Computed values

Task: estimate the r2SCAN ΔSCF result for the vacancy-lanthanum pair (V_O–La_Sr) in tetragonal TiSrO3 (I4/mcm) (charge +3, on the O site with 2 Ti at 1.96 Å and 4 Sr at 2.67 to 2.85 Å, atom: Sr with 12 O at 2.62 to 3.07 Å, 4.8 Å from the defect) (remark: such values missed their lab check, which had only other elements).
Answer: Sr 3d core-level shift relative to the perfect crystal 0.07 eV, initial-state contribution to the Sr 3d core-level shift relative to the perfect crystal 0.05 eV and final-state term of the Sr 3d CLS (referenced to the defect-free bulk) 0.02 eV